DFT results

Calculations on interstitial B at the (112)[1-10] symmetric tilt grain boundary in C11b MoSi2 (1.22 solute atoms per nm²) with r²SCAN (remark: not checked against measurements) yield a segregation energy at the most favourable site relative to the corresponding bulk MoSi2 site, negative if bound of -1.34 eV.
With ωB97M-V/SMD//B3LYP-D4, we obtain for the second transition state in the aqueous cleavage of the Si-H bond of SiH(CH3)2-H (a cluster model of hydrogen-rich SiC or SiCO) by OH⁻ (3 further explicit waters, etchant at 1 mol/L, associative path; at this point: Si-H breaks) a Si-H Wiberg bond order (bond to the leaving group) of 0.22, a central Si atomic charge (IAO) of 1.31 e and an intrinsic atomic orbital (IAO) charge of the departing hydrogen of -0.47 e.
With rev-vdW-DF2 on r²SCAN+rVV10 geometries, we obtain for the reaction Si-Si + NH3 → Si-NH2 + H-Si of one molecule with one Si-Si bond in non-crystalline SiOₓ of composition x = 1.75 (Si40O70 cell) (at one 2.37 Å bond picked for a low transition state, with the attacked Si bonded to 2 O and 2 Si, and the leaving Si to 3 O and 1 Si at angles of 103°, 112° and 117° to the bond) (remark: barely checked against measurements; the glass is a bond-switching model; other bonds change too; probably about 0.2 eV too low, to judge by coupled cluster on molecules) a TS energy (relative to the isolated molecule and bare glass) of 2.23 eV and an activation energy relative to the molecule's lowest-energy state next to the bond of 2.55 eV.
With optB86b-vdW on r²SCAN geometries, we obtain for Ni on Zr's site in ZrC [Fm-3m] (remark: not checked against measurements) a heat of solution of nickel (references: bulk Ni and bulk Zr) of 5.98 eV.
Calculations on an O atom (neighbours Zn at 1.95 Å (which has 4 O), Ga at 1.96 Å (3 O), Zn at 1.98 Å (4 O), In at 2.21 Å (5 O); 3.21 Å from the defect) at an O vacancy (charge 0; the missing O was bonded to 1 Ga and 2 Zn; nearest metals Zn at 1.3 Å, Ga at 1.6 Å, Ga at 2.8 Å, Zn at 2.9 Å and Zn at 3.4 Å) in amorphous In-Ga-Zn oxide (In:Ga:Zn = 1:3:6) with LAK ΔSCF on r²SCAN geometries (remark: not checked against measurements; a learned potential made the glass) yield an O 1s core-level shift (CLS) from the mean O binding energy in the pristine film of 0.02 eV.
Calculations on the point defect Cr_Sn in rutile SnO2 (charge 0, spin 1, about D2h symmetry, nucleus: Sn with 6 O at 2.05 to 2.08 Å, 3.16 Å from the atom with the most spin, mean of 2 alike) with HSE (remark: the isotropic part lacks core polarization) yield a principal ¹¹⁹Sn hyperfine coupling constant of smallest magnitude of -169 MHz, a ¹¹⁹Sn hyperfine A-tensor eigenvalue with the second-largest absolute value of -170 MHz and a largest-magnitude principal value of the ¹¹⁹Sn hyperfine tensor of -182 MHz.
With GGA-PBEsol, we obtain for tetragonal SiO2 [P41212] (α-cristobalite structure, in tension along [100], other stresses relaxed) (remark: the structure may change to another form before the highest stress) a Cauchy stress at 17.5% tensile strain of 19.5 GPa, a Cauchy stress at 20% tensile strain of 23.4 GPa, a Cauchy stress at 22.5% tensile strain of 27.2 GPa, a Cauchy stress at 25% tensile strain of 31.1 GPa, a Cauchy stress at 27.5% tensile strain of 34.8 GPa and a Cauchy stress at 30% tensile strain of 38.4 GPa.
Calculations on Co on the Si site at the (101) twin boundary in MnP-type NiSi (1.98 solute atoms per nm²) with DFT-LDA (remark: a lower structure may exist) yield a magnetic moment of the Co solute of 0.87 μB.
With RPBE//r²SCAN+rVV10, we obtain for the reaction ZnEt2 → ZnEt* + Et* (dissociative adsorption) on bare AlN(10-10) (0.93 nm² cell) (remark: not checked against measurements) a reaction energy ΔE, separated reactants → product of -1.21 eV.
With RPBE//r²SCAN+rVV10, we obtain for the removal of one surface atom as Ti(g) on O-covered TiN(100) at a coverage of 16.8 O atoms/nm², starting from the clean surface (0.71 nm² cell) (remark: not checked against measurements; a rebuilt layer, which a real surface needn't reach; an upper bound; the slab may be too thin) an energy cost of removal at the easiest site found, with any ligands abstracted from the surface of 11.18 eV.
Calculations on Si_Hf-Ti_Hf in monoclinic HfO2 [P21/c] (charge -1, spin 1/2, about C1 symmetry, nucleus: Hf with 7 O at 2.05 to 2.25 Å, 3.33 Å from the atom with the most spin) with DD-PBE0 on HSE06 geometries yield a N↑ − N↓ in the atom's Voronoi cell of 0.003 electrons.
With ωB97X-D3(BJ), we obtain for the TS of the ligand exchange NbI5(g) + SiCl4(g) → NbClI4(g) + SiCl3I(g) (singlet path) a r_Si–I (forming bond) of 2.66 Å and a Mayer bond order of the developing silicon–iodine bond of 0.73.
Calculations on the gas-phase silylation reaction In(CH3)3 + Si2Cl6 → In(SiCl3)(CH3)2 + SiCl3CH3 with r²SCAN-D4//ωB97X-D3(BJ) (remark: not checked against measurements) yield a 298 K reaction enthalpy of -79.3 kJ/mol.
Calculations on the reaction chd* → cyclo[CH2CHCHCHCHCH]* + H* on Ru(0001) precovered with 1.9 chd per nm² (1.59 nm² cell, chd: 1,3-cyclohexadiene) with RPBE//rev-vdW-DF2 (remark: the clean surface's cell may differ in width) yield a change in apparent activation energy relative to the clean surface, both measured from the gas phase of 0.89 eV.
With PBE0-D3(BJ)/SMD//B3LYP-D4, we obtain for the wet-chemical oxidation of silicon by an aqueous HCl/H2O2 mixture as modeled at the Si-Si bond of the Si(SiH3)2F-SiH3 cluster (3 further explicit waters, etchant at 1 mol/L, its parts already together, one-step oxidation) (remark: this method missed its lab check) a relative Gibbs energy of the pre-reactive complex (25 °C, separated reactants as zero) of 18.9 kJ/mol, a Gibbs energy of the transition state relative to the separated reactants (2 Si-O bonds form, Si-Si breaks, O-O breaks and 2 H transfers, 25 °C) of 98.7 kJ/mol and a free energy of the product complex with respect to the isolated reactants at 25 °C of -478.7 kJ/mol.
With rev-vdW-DF2, we obtain for an isolated Zn atom on Cl–Si(111) with one Cl bonded to every outermost Si atom (remark: the same calculation in r2SCAN+rVV10 missed its lab check on metal adatoms) an energy change on adsorbing an isolated atom on the surface (negative if bound) of -0.102 eV.
With DD-r²SCAN, we obtain for Al_C-Vac_C in diamond (C) (net spin 0 μB at charge +1 and 1 μB at charge 0) (remark: such values missed their lab check) an E_em for electron capture at q = +1 (vertical, if radiative) of 4.63 eV, a vertical optical transition energy for electron ionization at q = 0 of 4.98 eV, a photon energy of vertical emission on hole capture at charge 0, if radiative of 0.60 eV and a vertical optical ionization energy, hole to the valence band, initial charge state +1 of 0.96 eV.
With rev-vdW-DF2//r²SCAN+rVV10, we obtain for the reaction Ge-H* + ZrCl4 → Ge-ZrCl3* + HCl (ligand exchange on a hydrogen-ended surface) on Ge(100)-2×1 with both atoms of every dimer capped by a single H (1.28 nm² cell) (remark: not checked against measurements) a binding energy before reaction (negative if bound) of -0.48 eV, an energy change on going from the separated reactants to the separated products of 1.03 eV, an energy of the adsorbed products relative to the separated reactants, before desorption of 0.66 eV and an energy of desorption of the gaseous product of 0.37 eV.
With r²SCAN, we obtain for the point defect B_i in hexagonal WC [P-6m2] (most stable site, B next to 3 C, B taken from B2H6 with release of H2) (remark: not checked against measurements) an E_sol (no ZPE) of 0.95 eV and a heat of solution with zero-point correction of 0.65 eV.
With ωB97M-V//ωB97X-D3(BJ), we obtain for the gas-phase dissociative ionization NbF5(py) + e⁻ → NbF5⁺ + C5H5N + 2 e⁻ (py: pyridine) (remark: not checked against measurements) a thermodynamic threshold (T = 0 K) of 14.54 eV.
Calculations on an O atom (of a hydroxyl; neighbours In at 2.08 Å (which has 6 O), In at 2.29 Å (6 O), In at 2.51 Å (7 O); H at 0.982 Å; 0.98 Å from the defect) at interstitial H (charge +1; as a hydroxyl; nearest metals Zn at 2.5 Å, In at 2.5 Å, Ga at 2.7 Å, In at 2.7 Å and In at 2.9 Å) in amorphous InGaZnO_x (In/Ga/Zn molar ratio 2/1/1) with LAK ΔSCF on r²SCAN geometries (remark: a learned potential made the glass; includes a lasting rearrangement of the glass; without the cell's charged background, about 0.2 eV higher per unit of positive charge) yield an O 1s core-level shift (CLS) from the mean O binding energy in the pristine film of 0.87 eV.
With rev-vdW-DF2//r²SCAN+rVV10, we obtain for the reaction Mg* + 2 F* + 2 HCl(g) → Mg vacancy + MgCl2(g) + 2 HF(g) at a top Mg atom (originally bonded to 3 O and 3 F) on fluorinated MgO(111), with 13.1 F per nm² (1.22 nm² cell) (remark: r2SCAN+rVV10 missed its lab check on which materials etch) an overall reaction energy per removed atom of 6.02 eV.
Calculations on interstitial Cl next to a vacancy of Ca in CaSi2 [R-3m] with LAK + defect scattering theory (remark: not checked against measurements) yield a Δρ_0,avg/c in the dilute limit of 89.9 μΩ cm per at.%.
With GGA-PBEsol, we obtain for the band of the rock of NH2 bonded to Si (one mode per cell) at the reacting site before the step N-HfCl3* + N2H4 → N-HfCl2(NHNH2)* + HCl (earlier: HfCl4 binds at N-H and loses Cl as HCl) on β-Si3N4(0001) with surface densities of 6.0 nm⁻² for NH2 and 6.0 nm⁻² for NH (1.5 nm² cell) (remark: not checked against measurements; less sure, as it couples to atoms that were held; rough, from few k-points) an IR band intensity per simulation cell (sum over both field directions parallel to the surface) of 330 km/mol.
With r²SCAN molecular dynamics, we obtain for a primary knock-on antimony atom in Sb2Te3 (tetradymite structure, bonded to 6 Te, 140-atom cell at 0 K, at r2SCAN+rVV10's lattice, kicked about 3° off [11-20], 43° from pointing at a bonded neighbour, on a line that passes 0.2 Å from the Sb atom 4.3 Å ahead) (remark: not checked against measurements) a displacement threshold T_d for residual damage of any type of 7.24 eV.
Calculations on the gas-phase oxidative addition Rh(C2H4)Cp + PH3 → RhH(C2H4)(PH2)Cp with r²SCAN-D4//ωB97X-D3(BJ) (remark: the same calculation in ωB97M-V missed its lab check on transition metals' reaction enthalpies) yield a 298 K reaction enthalpy of -151.0 kJ/mol.
With harmonic transition-state theory on rev-vdW-DF2, we obtain for the reaction Al(CH3)2Cl* → Al(CH3)2* + Cl* on Al/Sc-terminated Al3Sc(111) precovered with 3.0 (Cp) per nm² (2.03 nm² cell) (remark: this method missed its lab check on clean surfaces' barriers; the saddle has no imaginary mode on a rigid slab; the surface itself rearranges; may include a further rebuilding of the surface; may be too fast, as any rise to the separated fragments isn't counted) a log10 of the probability of reaction per impinging gas molecule at 300 °C, provided the layer does not block it of -1.7.
Calculations on C_i diffusion in hexagonal TiB2 [P6/mmm] (in the slowest direction, along [001]) with RPBE + harmonic transition-state theory on rescaled r²SCAN geometries and vibrations (remark: not checked against measurements; one hop wasn't confirmed by a DFT saddle, so a barrier may be higher; most of the impurity would be trapped at vacancies, so a measured diffusivity would be lower; reaching this path from the most stable site may cost more) yield a log10 diffusivity (m²/s, T = 100 °C) of -14.5, a log10 diffusivity (m²/s, T = 400 °C) of -10.8, a log10 diffusivity (m²/s, T = 800 °C) of -9.1, an activation energy for diffusion from the Arrhenius slope at 400 °C of 0.62 eV and a base-10 logarithm of the Arrhenius prefactor for diffusion in m²/s at 400 °C of -6.2.
With rev-vdW-DF2, we obtain for the band of the Al-O stretch of O bonded to Al and Mo (mixed with the antisymmetric Al-O stretch of O bonded to three Al; one mode per cell) at the reacting site after the step MoO2Cl2 → MoOCl2* + O* on bare aluminum (111) substrate (1.1 nm² cell) (remark: the product may have lower forms) a mean bond length ⟨r⟩ of the stretching bonds of 1.804 Å.
With HSE06 on r²SCAN geometries, we obtain for an O atom (bonded to 2 In and 1 Ga; 2.70 Å from the defect) at an O vacancy holding two H (charge +2; as one H on metal and a hydroxyl; the missing O was bonded to 1 In and 2 Zn; nearest metals Zn at 1.9 Å, Zn at 2.0 Å, In at 2.1 Å, In at 3.3 Å and Ga at 3.4 Å) in amorphous InGaZnO_x (In/Ga/Zn molar ratio 3/1/2) (remark: such values missed their lab check; a learned potential made the glass) a ¹⁷O NMR quadrupolar coupling parameter C_Q of 5.81 MHz.
Calculations on a free-standing (001) nanofilm (thickness 1.1 nm) of orthorhombic ZrSi2 [Cmcm] (6 atomic layers, 300 K, current along [100]) with PBEsol on rescaled r²SCAN geometries (remark: not checked against measurements) yield a ballistic Landauer conductance per unit width at μ − E_F = -0.2 eV of 6.12 G₀/nm, a ballistic Landauer conductance per unit width at μ − E_F = -0.1 eV of 5.86 G₀/nm, a ballistic Landauer conductance per unit width at μ − E_F = +0.1 eV of 5.15 G₀/nm and a ballistic Landauer conductance per unit width at μ − E_F = +0.2 eV of 4.27 G₀/nm.
Calculations on Ni(dmap)2 adsorbed on Al-terminated NiAl(100) (dmap: 1-dimethylamino-2-propoxide) with optB88-vdW//rev-vdW-DF2 (remark: the same calculation in rev-vdW-DF2 missed its lab check; a bond is so stretched that an adsorbate may be little more than its pieces) yield an adsorption energy E_ads (negative = bound) of -5.98 eV and a reaction energy of formation from solid nickel and the gases CH4, H2O, NH3 and H2 of 3.57 eV.